Formula	Case	Theory	Remark	Energy of the slab's highest occupied electronic state, with the vacuum level at zero [eV]	Lowest empty electronic level of the slab, measured from vacuum [eV]
H-passivated Si(111) slab, one H per top Si atom, with 5.2 H per square nanometre adsorbed on it	surface area of 1.15 nm² per cell	r²SCAN+rVV10	a rebuilt layer, which a real surface needn't reach; this method missed its lab check on level shifts	-5.04	-3.64